Simulation summary

Calculations on a free-standing (-111) film of 5 cation layers cut from monoclinic (P21/c) HfO2 (with 4 × (O replaced by NH) on each face per 44 Å² cell) with r2SCAN+rVV10 (remark: not checked against measurements) yield a (d_1,2 − d_bulk)/d_bulk for cation planes numbered from the surface (mean over both sides of the slab) of -0.5 % and a (d_2,3 − d_bulk)/d_bulk for cation planes numbered from the surface (mean over both sides of the slab) of 0.4 %.
With r2SCAN+rVV10, we obtain for a Pca2_1 ZrO2 (011) slab in vacuum (8 cation layers) (polar axis c, with 3 × (O replaced by 2 F) on each face per 38 Å² cell) (remark: not checked against measurements) a (d_1,2 − d_bulk)/d_bulk for cation planes numbered from the +P face of 2.8 %, a (d_2,3 − d_bulk)/d_bulk for cation planes numbered from the +P face of 6.3 %, a (d_3,4 − d_bulk)/d_bulk for cation planes numbered from the +P face of -0.3 %, a (d_4,5 − d_bulk)/d_bulk for cation planes numbered from the +P face of 0.0 %, a (d_5,6 − d_bulk)/d_bulk for cation planes numbered from the +P face of 0.8 % and a (d_6,7 − d_bulk)/d_bulk for cation planes numbered from the +P face of 2.5 %.
Calculations on a Pca2_1 Hf0.5Zr0.5O2 (110) slab in vacuum (6 cation layers) (polar axis c, Hf and Zr in alternate planes, bare) with r2SCAN+rVV10 (remark: this method missed its lab check) yield a (d_1,2 − d_bulk)/d_bulk for cation planes numbered from the surface (mean over both sides of the slab) of -18.8 %, a (d_2,3 − d_bulk)/d_bulk for cation planes numbered from the surface (mean over both sides of the slab) of 9.6 % and a (d_3,4 − d_bulk)/d_bulk for cation planes numbered from the surface (mean over both sides of the slab) of -9.8 %.
With r2SCAN+rVV10, we obtain for a free-standing (010) film of 2 cation layers cut from brookite (Pbca) TiO2 (indexed on a 9.2 × 5.4 × 5.1 Å cell, bare) (remark: this method missed its lab check; the film left that phase as it relaxed, and what it became depends on the search) a (d_1,2 − d_bulk)/d_bulk for cation planes numbered from the surface (mean over both sides of the slab) of -12.9 %.